SrPtO3 (P63cm) by DFT-r2SCAN => G 41 GPa, E 106 GPa
Pd6LaLiB (#131) by DFT-r2SCAN => G 38 GPa, E 104 GPa
Pt2CsTe3 (#164) by DFT-HSE06 => calculated electronic band gap 1.2 eV
Bi2TeS2 (Pnma), (100) surface by r²SCAN+rVV10 => valence band maximum below the vacuum level 5.5 eV
IrGa2 (Fm-3m) by DFT-r2SCAN => G 29 GPa, E 82 GPa
MgSi2O5 (#52), (101) surface by DFT-r2SCAN => valence band maximum below the vacuum level 6.6 eV
Al5Gd3O12 garnet by r²SCAN+rVV10 => calculated electronic band gap 4.8 eV; vs experiment: optical gap = 5.87 eV (garnet, UV/vis absorption)
TaCoPb2O6 (#225) by DD-r²SCANH with spin-orbit coupling => calculated electronic band gap 3.0 eV
YCaGe3 (#11) by DFT-r2SCAN => density 5.08 g/cc, cohesive energy Ec 4.25 eV atom⁻¹, N(EF) 0.333 per eV per atom
C12F10 (#43), B on the C site by r²SCAN+rVV10, against HSE06's band edges => min(ET − EV, EC − ET) for the deepest defect level 1.97 eV, donor ionization energy ΔED from the conduction band edge 4.80 eV, acceptor ionisation energy (EA − EV) 2.97 eV, defect capture barrier Eb (classical) 6.32 eV, peak position of the acceptor luminescence band 2.68 eV
LaTeBr (#62) by r²SCAN+rVV10 => calculated electronic band gap 2.5 eV
Be2Tm2O5 (#2) by DFT-HSE06 (remark: 4f levels left out) => calculated electronic band gap 5.7 eV
Cu8MgSc3 (#156), (10-12) surface by DFT-r2SCAN => surface energy γ 1.6 J m-2
PdLa4O7 (#12) by DFT-HSE06 => calculated electronic band gap 2.2 eV
VO5As (#2) by r²SCAN+rVV10 => electron self-trapping energy 0.63 eV, separation between the self-trapped electron level and the bottom of the conduction band 1.30 eV, self-trapping energy of a metal- or metalloid-centered electron polaron 0.63 eV
Ni2CoSc2Si (#12), (100) surface by RPBE => DFT (RPBE) adsorption energy for N* -1.25 eV
Sc2Rb2Te3S (#160) by DFT-r2SCAN => optical dielectric constant calculated with r2SCAN 6.82
3C-SiC (F-43m), (110) surface by band alignment in G0W0 (on r²SCAN's bands) => IP (G0W0, most stable surface) 7.08 eV, EA (G0W0) 4.51 eV; vs experiment: SiC (3C, F-43m): electron affinity = 3.8 eV; SiC (cubic, F-43m): ionisation energy = 7 eV (photoemission threshold)
Mg2PN3 (#136) by DFT-r2SCAN => bulk modulus K 150 GPa
InTl2Se3 (#72), (010) surface by r²SCAN+rVV10 => surface energy γ 0.3 J m-2
AlInRhZr7 (#99) by DFT-r2SCAN => density 6.88 g/cc, decomposition energy ΔEd (compound minus competing phases) 75 meV/atom, cohesive energy Ec 5.46 eV atom⁻¹, N(EF) 0.79 per eV per atom
α-Bi2O5Se by DFT-HSE06 => calculated smallest direct band-gap energy Eg,dir 4.06 eV, calculated SOC-corrected band gap 3.70 eV
Ga2In3KO8 (#166) by DFT-r2SCAN => bulk modulus K 156 GPa
NiBa2O3 (#71) by DFT-r2SCAN => G 47 GPa, E 122 GPa
Al15Ti8O36(AsO4) (Pm) by DFT-HSE06 => formation enthalpy -3.0 eV atom⁻¹
CuLi2P (#194) by DFT-HSE06 => calculated electronic band gap 0.0 eV
Os2TaHf3N (#227), (311) surface by DFT-r2SCAN => surface energy γ 2.9 J m-2
Al4Pt3Co (#229), (321) surface by DFT-r2SCAN => surface energy γ 1.5 J m-2
Al6ZnOs4Si (#4) by DFT-r2SCAN => magnetic moment 0.0 μ_B/atom
In31GdO48 (#148) by DFT-r2SCAN => density 7.06 g/cc, decomposition energy ΔEd (compound minus competing phases) 7 meV/atom, cohesive energy Ec 4.59 eV atom⁻¹
C14 Laves phase Tc2Th by DFT-r2SCAN => volume per atom 19 A^3/atom
CuRb2AsSe4 (#82) by DFT-HSE06 => calculated electronic band gap 1.7 eV